Simulation summary

According to DFT-r2SCAN, BeSnP2 in P-4m2 has a magnetic moment of 0.00 μB/atom.
Experimentally, MoO3 (molybdite, Pnma) has a formation enthalpy of -745.2 kJ/mol (298.15 K). At the DFT-r2SCAN level, molybdic oxide in R3̄c shows a formation energy of -1.96 eV/atom.
According to r2SCAN+rVV10, Hf₃NdS₆ in C2/m (remark: 4f moments left out) has a magnetic moment of 0.00 μB/atom.
At the DFT-r2SCAN level, a (131)-oriented Hf₅MgN₆ surface in C2/m shows a surface energy of 1.65 J/m2.
At the DFT-r2SCAN level, rubidium disilicate in C2/c shows a volume of 16.9 Å³/atom.
According to DFT-r2SCAN, TlCsP₂S₆ in Imm2 has a shear modulus of 5 GPa and a Young's modulus of 14 GPa.
At the r2SCAN+rVV10 level, ordered BeTe₀.₂₅Se₀.₇₅ in P4̄3m shows a calculated band gap of 2.42 eV.
According to DFT-r2SCAN, a (102)-oriented ordered Sr₀.₇₅Ca₀.₂₅B₂O₄ surface in P2 has a surface energy of 0.56 J/m2.
According to DFT-r2SCAN, the (116) surface of V2Mn5Co2Al3 in I-4m2 has a work function of 4.65 eV.
According to r2SCAN+rVV10, ordered Sn₀.₅Ge₀.₅SbTe in P3m1 has a volume of 30.2 Å³/atom.
According to Boltzmann equation in PET-MAD, on a structure that the potential relaxed and DFT didn't, Si3P4 in C2/m (temperature: 300) has a mean lattice thermal conductivity at 300 K by the Boltzmann equation in a learned potential of 30.93 W/(m K), a lattice thermal conductivity in its best direction at 300 K by the Boltzmann equation in a learned potential of 59.10 W/(m K), a lattice thermal conductivity in its worst direction at 300 K by the Boltzmann equation in a learned potential of 6.05 W/(m K), a ratio of the best direction's lattice thermal conductivity to the worst's at 300 K by the Boltzmann equation in a learned potential of 9.77, a mean lattice thermal conductivity with one isotope of each element at 300 K by the Boltzmann equation in a learned potential of 31.25 W/(m K) and a mean width of the phonons, as a share of their frequency, at 300 K by the Boltzmann equation in a learned potential of 0.60 %.
At the DFT-r2SCAN level, a (100)-oriented PtCoNaO₄ surface in Pnma (spin-paired calculation) shows a surface energy of 0.72 J/m2.